Calculated properties

rhombohedral MnCrTi(PO<sub>4</sub>)<sub>3</sub> [#161] / r²SCAN+U / E<sub>form</sub> -2.6 eV/atom
rhombohedral Zr<sub>3</sub>VSe<sub>6</sub> [#148] / DFT (r2SCAN) / E<sub>form</sub> -1.5 eV/atom
orthorhombic YMnGe [#62] / DFT (r2SCAN) / E<sub>form</sub> -0.7 eV/atom
tetragonal HfRh<sub>7</sub>As<sub>2</sub> [#139] / DFT (r2SCAN) / E<sub>form</sub> -0.6 eV/atom
orthorhombic AlSbO<sub>3</sub> [#19] / r²SCAN+rVV10 / E<sub>form</sub> -2.3 eV/atom
CrMnPd6 [P4/mmm] / DFT (r2SCAN) / E<sub>form</sub> -0.3 eV/atom
monoclinic NaVF<sub>6</sub> [#12] / DFT (r2SCAN) / E<sub>form</sub> -3.0 eV/atom
triclinic MgCr<sub>3</sub>(SO<sub>4</sub>)<sub>6</sub> [#1] / r²SCAN+U / E<sub>form</sub> -1.7 eV/atom
orthorhombic TaNbGa<sub>2</sub> [#26] / DFT (r2SCAN) / E<sub>form</sub> -0.3 eV/atom
triclinic C<sub>12</sub>H<sub>10</sub>CuIN<sub>6</sub> [#2] / r²SCAN+rVV10 / E<sub>form</sub> 0.0 eV/atom
cubic LaPt<sub>4</sub>In [#216] / DFT (r2SCAN) / E<sub>form</sub> -0.9 eV/atom
tetragonal Pd<sub>5</sub>Zn<sub>2</sub>In [#139] / DFT (r2SCAN) / E<sub>form</sub> -0.6 eV/atom